With rev-vdW-DF2//r2SCAN+rVV10, we obtain for the reaction SiH2Cl2(g) → SiHCl2* + H* (dissociative adsorption) at the two atoms of one dimer (bare Si and bare Si) on bare Si(001)-2×1 surface with one Sb atom occupying the closest equivalent top-layer position that has no bond to the site (surface supercell of 2.36 nm²) (remark: r2SCAN+rVV10 missed its lab check on barriers) a transition-state energy relative to the adsorbed state of 0.27 eV, a transition-state energy relative to the separated reactants of -0.14 eV, a reverse activation energy of 2.09 eV and a ΔE‡_overall, largest rise from any state to a subsequent one of 0.27 eV.

Calculations on the reaction CH3(g) + H* → CH4(g) (abstraction by a radical) at a surface C atom on H-covered diamond(111) (surface supercell of 0.88 nm²) with HSE06-D3(BJ)//r2SCAN+rVV10 (remark: r2SCAN+rVV10 missed its lab check on barriers) yield a transition-state energy relative to the adsorbed state of 0.38 eV, a transition-state energy relative to the separated reactants of 0.25 eV, a ΔE‡_rev (adsorbed products) of 0.70 eV and a maximum uphill energy along the full pathway through desorption, from any state to any later one of 0.38 eV.

With rev-vdW-DF2//r2SCAN+rVV10, we obtain for the etch step Cl2(g) → Cl (held as an anion, near the surface but with no covalent bond to it) + Cl (on the site's own Si and its neighbour Ge), with the surface's Si-Ge parted (the first reaction of Cl2 near the Si-Si back bond of (*Ge)(*GeCl)(*Si)SiCl) on Si0.5Ge0.5(100)-(2×1), with one Cl on each dimer atom (cell area 1.22 nm²) (remark: r2SCAN+rVV10 missed its lab check on barriers; another bond may react more easily; one random arrangement of the alloy) a ΔE‡ relative to the adsorbed state of 0.45 eV, a transition-state energy relative to the separated reactants of 0.25 eV, a reverse activation energy of 0.52 eV and a max_(i<j) (Ej − Ei) along the reaction path of 0.45 eV.

Calculations on the etch step (*Ge)(*GeH)2GeH + NH3(g) → (*Ge)(*GeH)GeH(NH2) + *GeH2 (NH3 breaking the Ge-Ge chain bond) on H-terminated Ge(110) (one H per surface Ge atom) (in-plane cell area of 1.36 nm²) with HSE06-D3(BJ)//r2SCAN+rVV10 (remark: r2SCAN+rVV10 missed its lab check on barriers) yield an intrinsic activation barrier (referenced to the adsorbed reactants) of 1.96 eV, a transition-state energy relative to the separated reactants of 1.80 eV, a reverse activation energy of 0.56 eV and an effective activation energy Ea,eff (greatest rise from any state to any later state) of 1.96 eV.

Calculations on the etch step (*Si)(*SiH)2SiF + H2O(g) → (*Si)(*SiH)SiF(OH) + *SiH2 (H2O breaking the Si-Si chain bond) on H-terminated Si(110) (one H per surface Si atom) (in-plane cell area of 1.25 nm²) with RPBE//r2SCAN+rVV10 (remark: r2SCAN+rVV10 missed its lab check on barriers) yield an intrinsic activation barrier (referenced to the adsorbed reactants) of 2.21 eV, a transition-state energy relative to the separated reactants of 2.21 eV and a reverse activation energy of 1.52 eV.

Calculations on the reaction C3H9Si* + H2O → C3H10OSi + H* at a full inhibitor layer of (dimethylamino)trimethylsilane (bound by SiMe3(NMe2) + H* → SiC3H9* + C2H7N; 2.7 per nm²) on OH-terminated amorphous Al2O3 (7.2 OH nm⁻²) (supercell area of 1.11 nm²) with r2SCAN+rVV10 (remark: this method missed its lab check on layers' densities and losses; a higher saddle may lie on the way; a lower path may exist; one patch of a glass that a learned potential made; the slab has a lower form) yield a ΔE‡ (from the adsorbed state) of 1.81 eV and a transition-state energy relative to the separated reactants of 0.90 eV.

Calculations on the reaction O-Hf(OMe)3* + H → O-Hf(OMe)2* + MeOH (ligand's removal by a hydrogen atom; following O-H* + Hf(OMe)4 → O-Hf(OMe)3* + MeOH; the grafted Hf is bonded to one O and one OH of the surface) on α-cristobalite SiO2(101) with 4.9 single silanols per nm² (1.63 nm² cell) with rev-vdW-DF2//r2SCAN+rVV10 (remark: not checked against measurements) yield a transition-state energy relative to the adsorbed state of 0.39 eV, a transition-state energy relative to the separated reactants of 0.17 eV, a ΔE‡_rev (adsorbed products) of 0.26 eV and a maximum uphill energy along the full pathway through desorption, from any state to any later one of 0.82 eV.

With optB88-vdW//r2SCAN+rVV10, we obtain for the reaction Si-H* + SiMe3(NMe2) → Si-NMe2* + SiHMe3 (SiMe3(NMe2) = (dimethylamino)trimethylsilane) on H-passivated 4H-SiC(0001) with one H atom per top-layer Si (supercell area of 0.98 nm²) (remark: r2SCAN+rVV10 missed its lab check on barriers; on the hexagonally stacked one of this polytype's two terraces) a ΔE‡ (from the adsorbed state) of 3.43 eV and a transition-state energy relative to the separated reactants of 2.85 eV.

With r2SCAN+rVV10, we obtain for the reaction O-H* + Hf(MeCp)2Me(OMe) → O-Hf(MeCp)2Me* + MeOH (first ligand exchange) on hydroxylated monoclinic HfO2(-111), with 2.3 terminal OH and 2.3 bridging OH per nm² (1.31 nm² cell) (remark: this method missed its lab check on barriers; a lower path may exist) a transition-state energy relative to the adsorbed state of 0.61 eV, a transition-state energy relative to the separated reactants of -0.98 eV, a backward barrier from an intermediate of 0.37 eV and a maximum uphill energy along the full pathway through desorption, from any state to any later one of 0.61 eV.

With rev-vdW-DF2//r2SCAN+rVV10, we obtain for the reaction N-H* + SiH2(NEt2)2 → N-SiH(NEt2)2* + H2 (SiH2(NEt2)2 = bis(diethylamino)silane) on amorphous Si3N4 film surface with NH2 and NH site densities of 4.3 and 4.3 nm⁻², respectively (supercell area of 2.33 nm²) (remark: r2SCAN+rVV10 missed its lab check on barriers; its edge-sharing tetrahedra may be unusually reactive; one patch of a glass that a learned potential made; the slab has a lower form) a ΔE‡ (from the adsorbed state) of 1.46 eV and a transition-state energy relative to the separated reactants of 0.66 eV.

Calculations on the reaction RuCpEt(CO)2 → Ru(C5H5)Et(CO)* + CO (RuCpEt(CO)2 = dicarbonyl(cyclopentadienyl)(ethyl)ruthenium) on OH-terminated amorphous TiO2 (4.1 OH nm⁻²) (supercell area of 1.46 nm²) with optB88-vdW//r2SCAN+rVV10 (remark: r2SCAN+rVV10 missed its lab check on barriers; one patch of a glass that a learned potential made) yield a ΔE‡ (from the adsorbed state) of 2.06 eV and a transition-state energy relative to the separated reactants of 0.90 eV.

Calculations on the reaction RuCpEt(CO)2 → Ru(C5H5)Et(CO)* + CO* (RuCpEt(CO)2 = dicarbonyl(cyclopentadienyl)(ethyl)ruthenium) on bare W(110) slab (supercell area of 1.13 nm²) with rev-vdW-DF2//r2SCAN+rVV10 (remark: r2SCAN+rVV10 missed its lab check on barriers; a higher saddle may lie on the way; an unconfirmed saddle) yield a ΔE‡ (from the adsorbed state) of 0.21 eV and a transition-state energy relative to the separated reactants of -3.69 eV.

Calculations on the etch step *MoO2 + *Cl → MoO2Cl(g) (the Mo is an adatom, and takes Cl from the terrace) on Mo(110) with 0.9 Cl per nm² on its terrace (1.12 nm² cell) with RPBE//r2SCAN+rVV10 (remark: not checked against measurements; no saddle was found; the open-shell product is less sure) yield an activation barrier of 4.17 eV.

Calculations on the reaction Si-O + HF → Si-F + H-O of one molecule with one Si-O bond in borosilicate glass (BSG) with 4 B atoms per 15 Si atoms (Si30B8O72 cell) (bond with min. ETS among those tested) with r2SCAN+rVV10 (remark: barely checked against measurements; the glass is a bond-switching model; probably about 0.2 eV too low, to judge by coupled cluster on molecules) yield an activation barrier ΔE‡ referenced to the molecule's most stable precursor state at the bond of 1.10 eV.

Calculations on the reaction O-[C5H13O2Si]* + Hf(NMe2)4 → O-Hf(NMe2)3* + [C5H13O2Si]NMe2 (Hf(NMe2)4 = tetrakis(dimethylamido)hafnium) at a full inhibitor layer of trimethoxy(propyl)silane (bound by Si(nPr)(OMe)3 + H* → SiC5H13O2* + CH4O; 2.0 per nm²) on OH-terminated a-WO3 (4.1 OH/nm²) as a model for tungsten native oxide (supercell area of 1.46 nm²) with rev-vdW-DF2//r2SCAN+rVV10 (remark: not checked against measurements; from a constrained structure, not a true saddle; its electronic state is in doubt; one patch of a glass that a learned potential made) yield a ΔE‡ (from the adsorbed state) of 2.25 eV.

Calculations on the reaction Si-O + HBr → Si-Br + H-O of one molecule with one Si-O bond in amorphous organosilica (SiCOH) with a quarter of its siloxane linkages replaced by Si-CH2-Si (represented by Si32C16O48H32) (bond with min. ETS among those tested) with r2SCAN on r2SCAN+rVV10 geometries (remark: barely checked against measurements; the glass is a bond-switching model; probably about 0.2 eV too low, to judge by coupled cluster on molecules; the attacked bond doesn't fully break) yield an activation barrier ΔE‡ referenced to the molecule's most stable precursor state at the bond of 1.09 eV.

With ωB97M-V//r2SCAN+rVV10, we obtain for the ligand transfer F* + BCl3 → Cl* + BFCl2, which hands Cl to a top Mg atom (originally bonded to 5 F) on MgF2(110) (1.58 nm² cell) (remark: r2SCAN+rVV10 missed its lab check on barriers; no saddle was found; the ligand ends on another atom) a ΔE‡ relative to the adsorbed state of 0.55 eV.

Calculations on the reaction O-H* + Ru(cymene)(chd) → O-Ru(chd)(cymene·H)* (Ru(cymene)(chd) = (1,3-cyclohexadiene)(p-cymene)ruthenium) on Cu native-oxide surrogate, Cu2O(100) with 5.6 bridging OH per square nanometer (supercell area of 1.43 nm²) with HSE06-D3(BJ)//r2SCAN+rVV10 (remark: r2SCAN+rVV10 missed its lab check on barriers; a lower path may exist; crowded by its periodic images) yield a ΔE‡ (from the adsorbed state) of 2.24 eV.

With ωB97M-V//r2SCAN+rVV10, we obtain for the reaction C4H10O3P* + H2O → BuPO3H2 + OH* at a full inhibitor layer of butylphosphonic acid (bound by BuPO3H2 + OH* → PC4H10O3* + H2O; 4.5 per nm²) on hydroxylated m-ZrO2(-111) with 4.5 × 10¹⁴ bridging OH/cm² (supercell area of 1.33 nm²) (remark: r2SCAN+rVV10 missed its lab check on layers' densities and losses; a higher saddle may lie on the way; the reference surface relaxed to a lower form) a ΔE‡ (from the adsorbed state) of 0.89 eV and a transition-state energy relative to the separated reactants of 0.50 eV.

Calculations on the reaction Si-O + H2O → Si-OH + H-O of one molecule with one Si-O bond in ZrSiO4 glass (bond with min. ETS among those tested) with r2SCAN+rVV10 (remark: barely checked against measurements; a learned potential made the glass; probably about 0.2 eV too low, to judge by coupled cluster on molecules; the search is unsure in glasses with a metal; includes the molecule's move from another atom, where it may react more easily) yield an activation barrier ΔE‡ referenced to the molecule's most stable precursor state at the bond of 0.72 eV.

With rev-vdW-DF2 on r2SCAN+rVV10 geometries, we obtain for the reaction Al-O + H2O → Al-OH + H-O of one molecule with one Al-O bond in Al3O3N glass (one representative 1.72 Å bond, attacked Al coordinated by 3 O and 1 N, leaving O by 3 Al at 109° and 144° to that bond) (remark: barely checked against measurements; a learned potential made the glass; other bonds change too; probably about 0.2 eV too low, to judge by coupled cluster on molecules; the search is unsure in glasses with a metal; includes the molecule's move from another atom, where it may react more easily; the attacked bond doesn't fully break) an activation barrier ΔE‡ referenced to the molecule's most stable precursor state at the bond of 0.21 eV.

With rev-vdW-DF2//r2SCAN+rVV10, we obtain for the reaction MoCl5 → MoCl4* + Cl* (dissociative adsorption) on uncovered Rh(111) surface (surface supercell of 0.99 nm²) (remark: r2SCAN+rVV10 missed its lab check on barriers; its electronic state is in doubt; r2SCAN+rVV10's magnetism here may be an artefact) a transition-state energy relative to the adsorbed state of 0.15 eV, a transition-state energy relative to the separated reactants of -4.17 eV and a reverse activation energy of 0.35 eV.

With RPBE//r2SCAN+rVV10, we obtain for the etch step *Ta + *OH + HF(g) → *Ta-F + H2O(g) (HF turning OH into H2O) on amorphous Ta2O5 surface with a coverage of 4.7 OH/nm² (at a site with one Ta that starts bonded to O at 1.88, O at 1.93, O at 1.98, O at 2.01, O at 2.02 and O at 2.14 Å, 1.27 nm² cell) (remark: not checked against measurements; a higher saddle may lie on the way; one patch of a glass that a learned potential made; the saddle covers only a later part of the step; the surface is metastable, as it has a lower form) an intrinsic activation barrier (referenced to the adsorbed reactants) of 0.65 eV and a transition-state energy relative to the separated reactants of 0.04 eV.

With rev-vdW-DF2//r2SCAN+rVV10, we obtain for the reaction [C2H4S]H* + RuO4 → [C2H4S]ORuO2(OH)* at a full inhibitor layer of ethanethiol (bound by EtSH → C2H5S* + ½ H2; 6.1 per nm²) on bare Cu(111) slab (supercell area of 1.48 nm²) (remark: not checked against measurements; the adsorbed precursor is ionized, so this holds only at about one per cell) a ΔE‡ (from the adsorbed state) of 1.16 eV.

Calculations on the reaction RuCpEt(CO)2 → Ru(C5H5)Et(CO)* + CO* (RuCpEt(CO)2 = dicarbonyl(cyclopentadienyl)(ethyl)ruthenium) on bare Pt(111) (1.07 nm² cell) with r2SCAN+rVV10 (remark: this method missed its lab check on barriers; its electronic state is in doubt) yield a ΔE‡ (from the adsorbed state) of 0.33 eV and a transition-state energy relative to the separated reactants of -2.37 eV.